r2SCAN+rVV10 gives the reaction O-ZrCl(OH)2* + H2O → O-Zr(OH)3* + HCl (co-reactant's ligand exchange; following O-H* + ZrCl4 → O-ZrCl3* + HCl and then O-ZrCl3* + H2O → O-ZrCl2(OH)* + HCl and then O-ZrCl2(OH)* + H2O → O-ZrCl(OH)2* + HCl; the grafted Zr is bonded to one O and one OH of the surface) on α-cristobalite SiO2(101) with 4.9 single silanols per nm² (1.63 nm² cell) a length of the new Zr-O bond in the product of 1.92 Å.